Calculated properties

* sillenite-type Bi12SiO20, (110)-oriented surface, outermost layer Bi, subsurface 3 O, from the bulk band edges: DFT (r2SCAN) conduction band minimum below the vacuum level 2.74 eV